First-principles data

crystal; space group; case; functional; remark; result
aqueous [In(C5H7O2)(H2O)4]²⁺; -; "octahedral, singlet, ligand bound by 2 carbonyl O; ligand, in any protonation state: acetylacetonate"; ωB97M-V/SMD//B3LYP-D4 with no outer waters; a structure keeps a stray imaginary mode; "E_HOMO -9.278 eV; LUMO level (possibly a diffuse orbital) 0.005 eV; ΔG_solv (implicit solvent) -884.2 kJ/mol; dipole moment in the center-of-mass frame 10.82 D"
cubic In₂O₃; -; Sc substitutional on In (ScIn), C2 site of the In sublattice, no net charge, 1x10^20 defects per cm^3; PBEsol (partly with r²SCAN force constants) + T-matrix and Boltzmann transport; the same calculation in r2SCAN missed its lab check; "average phonon-defect relaxation rate 1/τ at 0.5 THz, mass mismatch only 0.0062 ns⁻¹; average phonon-defect relaxation rate 1/τ at 1 THz, mass mismatch only 0.094 ns⁻¹; average phonon-defect relaxation rate 1/τ at 1.5 THz, mass mismatch only 0.46 ns⁻¹; average phonon-defect relaxation rate 1/τ at 2 THz, mass mismatch only 1.4 ns⁻¹; average phonon-defect relaxation rate 1/τ at 3 THz, mass mismatch only 7.1 ns⁻¹; average phonon-defect relaxation rate 1/τ at 4 THz, mass mismatch only 26 ns⁻¹"
bare Cu(111); -; "reaction HfCp(NMe2)3 → C11H22HfN3* + H* (by C-H scission; HfCp(NMe2)3 = (cyclopentadienyl)tris(dimethylamido)hafnium) at a full inhibitor layer of methanethiol (bound by MeSH → CH3S* + ½ H2; 6.1 per nm²), less one molecule per cell,, 1.48 nm² cell"; rev-vdW-DF2//r²SCAN+rVV10; "not checked against measurements; an unconfirmed saddle; the inhibitors move aside, over an unknown barrier"; "transition-state energy relative to the separated reactants 0.25 eV; ETS − EIS, with the adsorbed state as initial state (IS) 1.02 eV; inhibitor-induced shift in transition-state energy (inhibited minus uninhibited surface, each at its best site) 0.60 eV"
Rh; Fm3̄m; substrate-free layer, 1.1 nm thick, parallel to the (111) plane, slab of 5 atomic layers, ordered F adlayer (8 atoms/nm²) on the top surface; RPBE on rescaled r²SCAN geometries; this method missed its lab check on elements' work functions; work function Φ averaged over both faces 5.76 eV
alpha-Co; -; C diffusing interstitially, path: the lowest for long-range travel within one plane; RPBE; this method missed its lab check; "minimum eigenvalue of ΔPij = Pij(saddle) − ⟨Pij(ground state)⟩, averaged over orientations, P being the elastic dipole tensor (positive for expansion) -6.4 eV; second-largest eigenvalue of the migration dipole tensor P_sad − ⟨Pgs⟩, ground state averaged over its orientations, positive sign for dilation 2.4 eV; maximum eigenvalue of the elastic dipole difference P_saddle − ⟨Pgs⟩, with ⟨ ⟩ the average over orientations (positive = expansive) 10.4 eV"
h-BN; P6₃/mmc; complex formed by a B-on-N antisite defect and H in an interstitial position (B_N–Hᵢ), at the measured lattice, charge +1, Cs symmetry, local vibrational mode: the highest of 2, mainly a stretch of B-H; r²SCAN; -; "H→D isotope shift of the defect's harmonic vibrational frequency -535.3 cm⁻¹; harmonic H/D frequency ratio with the defect's H replaced by D 1.338; harmonic vibrational frequency shift on substituting ¹⁰B for the defect's ¹¹B 7.7 cm⁻¹"
zinc-blende GeSi; F-43m; Fe on Ge's site, ordered model, neutral; r²SCAN; -; Fe off-centering distance d_off 0.00 Å
hcp/bcc Ti(0001)/Mo(110) heterointerface; -; ordered bottom → top, 14:15 lateral supercell, strained ≤0.7%, close-packed directions in parallel; PBEsol + Landauer transport; "the same calculation in r2SCAN missed its lab check; an idealized interface; may not be converged; its magnetic state is unsure"; "areal resistance 2.32 fΩ m²; mean reflection coefficient for electrons arriving from the bottom Ti layer 59.4 %; R̄ (incident from top Mo) 75.7 %; area-normalised Landauer conductance, G/A 0.2909 ×10¹⁵ S/m²"